First-principles data

Crystal & Case & Functional & Remark & ⟨d(F–Ga)⟩ over 3 Ga neighbors of the defect F [Å] \\
\hline
GaN & point defect F$_{i}$, charge state -1, C_3v symmetry & HSE06 at r2SCAN's lattice & further local modes may be missing & 1.979 \\